Simulation summary

orthorhombic SrInSn4 in Immm, (1 0 0) surface plane | r2SCAN | surface energy: 0.53 J/m²
tetragonal AgGaSi2P4 in I-4, (1 2 1) surface plane | r2SCAN | surface energy: 0.92 J/m²
cubic ScIr2In in Fm-3m, (2 1 0) surface plane | r2SCAN | surface energy: 2.04 J/m²
wurtzite cadmium selenide in P63mc, (21-30) surface plane | r2SCAN+rVV10 | surface energy: 0.44 J/m²
L-SbOF in Pnma, (101) surface | r2SCAN | surface energy: 0.15 J/m²
trigonal LiGaSi5As6 in P31m, (0001) surface plane | r2SCAN | surface energy: 0.16 J/m²
monoclinic K2CuHgSiAs3 in Pm, (0 1 0) surface plane | r2SCAN+rVV10 | surface energy: 0.34 J/m²
monoclinic InGaS2 in P2/m, (1 0 0) surface plane | r2SCAN+rVV10 (remark: perhaps lowered by a distortion) | surface energy: 0.56 J/m²